DFT results

When Mo3Co4Sn2 in No. 164 is calculated with SCAN+rVV10, the net spin moment is 0.75 μB/atom. When Cd3Y4Fe2 in No. 10 (spin-polarized, FM) is calculated with AM05, the net spin moment is 0.26 μB/atom. When MoRu4Co3 in No. 35 is calculated with r²SCAN, the net spin moment is 0.49 μB/atom. We ran r²SCAN on NbMnPt4Al2 in P4/mmm (remark: not the ground state) and found that its net spin moment is 0.00 μB/atom. We ran r²SCAN on MgMnSi in No. 129 (-1.2% uniaxial strain parallel to [001]) and found that its net spin moment is 0.82 μB/atom. We ran GGA-PBEsol on HfZrCr6N8 in No. 69 (in the HfZrTi6N8 lattice) and found that its net spin moment is 1.03 μB/atom. When Ti2FeCu9 in No. 123 (in the Ti2FeNi9 lattice) is calculated with HSE (remark: doubtful), the net spin moment is 0.57 μB/atom. When NpTe in No. 225 is calculated with LDA (VWN), the net spin moment is 2.21 μB/atom. We ran r²SCAN on CrPt2Cu in No. 123 and found that its net spin moment is 0.00 μB/atom. When Pb4Fe3O8F in No. 123 (at p = 3 GPa) is calculated with r²SCAN, the net spin moment is 0.91 μB/atom. We ran HSE on EuAgSF in No. 129 and found that its net spin moment is 1.75 μB/atom. When RbNdS2 in R-3m (+1.5% shear strain between [0001] and [11-20]) is calculated with HSE, the net spin moment is 0.75 μB/atom. We ran HISS on FeCo6Pd in No. 25 and found that its net spin moment is 1.82 μB/atom. When ReCl6 in P-31m (+2% biaxial strain in the (0001) plane) is calculated with TASK, the net spin moment is 0.14 μB/atom. We ran GGA-PBEsol on AgNaVF6 in No. 216 and found that its net spin moment is 0.11 μB/atom. We ran HISS on TlPrCdSe3 in Cmcm (on the lattice of CsPrCdSe3) and found that its net spin moment is 0.33 μB/atom. We ran PBEsol+SOC on LuFeNSe in No. 123 (remark: not the ground state) and found that its net spin moment is 0.81 μB/atom. We ran AM05 on Co3Al4 in I4/mmm and found that its net spin moment is 0.38 μB/atom. When Fe3Pt2PdNi6 in No. 25 is calculated with GGA-PBEsol, the net spin moment is 1.15 μB/atom. We ran DFT-LDA on Ni3Rh3Al2 in No. 47 and found that its net spin moment is 0.04 μB/atom. We ran GGA-PBEsol on CaCo3CuB in No. 191 (+1.5% biaxial strain parallel to (0001)) and found that its net spin moment is 0.42 μB/atom. We ran HSE03 on FeSbO4 in No. 109 (+1.2% biaxial strain parallel to (001)) and found that its net spin moment is 0.00 μB/atom. We ran BEEF-vdW on Co2PtCu4 in No. 44 and found that its net spin moment is 0.51 μB/atom. We ran r²SCAN+rVV10 on CrCoPt6 in No. 99 (+1% biaxial strain parallel to (001)) and found that its net spin moment is 0.00 μB/atom. We ran HSE on Ca2IrGaO6 in No. 12 ((010)-plane biaxial strain: +1.5%, cell clamped out of plane) and found that its net spin moment is 0.20 μB/atom. When TbPtC2 in No. 38 (+2% uniaxial strain parallel to [100]) is calculated with HSE12s, the net spin moment is 1.54 μB/atom. We ran GGA-PBEsol on Pd3Ni13 in P-6m2 (at 10 GPa) and found that its net spin moment is 0.55 μB/atom. When Co4NiCu5 in No. 8 (+2.4% biaxial strain parallel to (100)) is calculated with GGA-PBEsol, the net spin moment is 0.68 μB/atom. When Ti5VAg8 in No. 65 (-1.2% biaxial strain parallel to (001)) is calculated with GGA-PBEsol (remark: not the ground state), the net spin moment is 0.14 μB/atom. When LiLa2RuO6 in P21/c (+2.4% biaxial strain in the (001) plane) is calculated with r²SCAN+rVV10, the net spin moment is 0.30 μB/atom. When RbErS2 in No. 166 is calculated with HSE, the net spin moment is 0.75 μB/atom. We ran WC on VPt3 in No. 194 (spin-polarized, FM) and found that its net spin moment is 0.22 μB/atom. Experiment gives VPt3 (Cu3Au type, Pm-3m) a saturation moment per atom of 0.0253 μB (atomically ordered).